{"formula": "SrCa2Pt2", "sg": "Cmc2_1", "xc": "r²SCAN", "Im ε_inter at ħω = 0.5 eV": 63, "Im ε_inter at ħω = 0.75 eV": 43, "Im ε_inter at ħω = 1 eV": 27, "Im ε_inter at ħω = 1.25 eV": 24, "Im ε_inter at ħω = 1.5 eV": 13, "Im ε_inter at ħω = 2 eV": 12}
{"formula": "Li4ZnAl3", "sg": "P-4m2", "xc": "r²SCAN", "Im ε_inter at ħω = 3 eV": 31, "Im ε_inter at ħω = 5 eV": 2.9}
{"formula": "Pd8In2Se", "sg": "Immm", "xc": "r²SCAN", "Im ε_inter at ħω = 0.5 eV": 59, "Im ε_inter at ħω = 0.75 eV": 39, "Im ε_inter at ħω = 1 eV": 32, "Im ε_inter at ħω = 1.25 eV": 28, "Im ε_inter at ħω = 1.5 eV": 26, "Im ε_inter at ħω = 2 eV": 19}
{"formula": "Rh6Sn3B2Bi2", "sg": "P-62m", "xc": "r²SCAN", "Im ε_inter at ħω = 3 eV": 15, "Im ε_inter at ħω = 5 eV": 9.7}
{"formula": "Rb7Au5H2", "sg": "Immm", "xc": "r²SCAN", "Im ε_inter at ħω = 3 eV": 1.1, "Im ε_inter at ħω = 5 eV": 3.3}
{"formula": "TiNbC", "sg": "P3m1", "xc": "r²SCAN", "Im ε_inter at ħω = 0.5 eV": 38, "Im ε_inter at ħω = 0.75 eV": 38, "Im ε_inter at ħω = 1 eV": 34, "Im ε_inter at ħω = 1.25 eV": 28, "Im ε_inter at ħω = 1.5 eV": 21, "Im ε_inter at ħω = 2 eV": 21}
{"formula": "Pd8SnAs2", "sg": "C2/m", "xc": "r²SCAN", "Im ε_inter at ħω = 3 eV": 10, "Im ε_inter at ħω = 5 eV": 6.5}
{"formula": "CaLa2In3", "sg": "P-3m1", "xc": "r²SCAN", "Im ε_inter at ħω = 0.5 eV": 39, "Im ε_inter at ħω = 0.75 eV": 29, "Im ε_inter at ħω = 1 eV": 30, "Im ε_inter at ħω = 1.25 eV": 30, "Im ε_inter at ħω = 1.5 eV": 30, "Im ε_inter at ħω = 2 eV": 26}
{"formula": "YPd9Ga2", "sg": "P4/mmm", "xc": "r²SCAN", "Im ε_inter at ħω = 0.5 eV": 50, "Im ε_inter at ħω = 0.75 eV": 46, "Im ε_inter at ħω = 1 eV": 34, "Im ε_inter at ħω = 1.25 eV": 34, "Im ε_inter at ħω = 1.5 eV": 30, "Im ε_inter at ħω = 2 eV": 23}
{"formula": "Ni4PdAlP", "sg": "P4/mmm", "xc": "r²SCAN", "Im ε_inter at ħω = 3 eV": 13, "Im ε_inter at ħω = 5 eV": 5.4}
{"formula": "Mg2Pd2Zn", "sg": "Immm", "xc": "r²SCAN", "Im ε_inter at ħω = 0.5 eV": 65, "Im ε_inter at ħω = 0.75 eV": 24, "Im ε_inter at ħω = 1 eV": 12, "Im ε_inter at ħω = 1.25 eV": 9.7, "Im ε_inter at ħω = 1.5 eV": 9.2, "Im ε_inter at ħω = 2 eV": 8.7}
{"formula": "In2Sn5", "sg": "Immm", "xc": "r²SCAN", "Im ε_inter at ħω = 3 eV": 7.4, "Im ε_inter at ħω = 5 eV": 2.0}
{"formula": "Ta3Zn3N", "sg": "Fd-3m", "xc": "r²SCAN", "Im ε_inter at ħω = 0.5 eV": 64, "Im ε_inter at ħω = 0.75 eV": 40, "Im ε_inter at ħω = 1 eV": 37, "Im ε_inter at ħω = 1.25 eV": 29, "Im ε_inter at ħω = 1.5 eV": 27, "Im ε_inter at ħω = 2 eV": 17}
{"formula": "BaRh2In2", "sg": "I4/mmm", "xc": "r²SCAN", "Im ε_inter at ħω = 0.5 eV": 58, "Im ε_inter at ħω = 0.75 eV": 58, "Im ε_inter at ħω = 1 eV": 47, "Im ε_inter at ħω = 1.25 eV": 31, "Im ε_inter at ħω = 1.5 eV": 27, "Im ε_inter at ħω = 2 eV": 13}
{"formula": "Sr2Pd5As2", "sg": "P4/mmm", "xc": "r²SCAN", "Im ε_inter at ħω = 3 eV": 9.0, "Im ε_inter at ħω = 5 eV": 4.8}
{"formula": "Ag5Au", "sg": "Cmmm", "xc": "r²SCAN", "Im ε_inter at ħω = 3 eV": 1.4, "Im ε_inter at ħω = 5 eV": 4.3}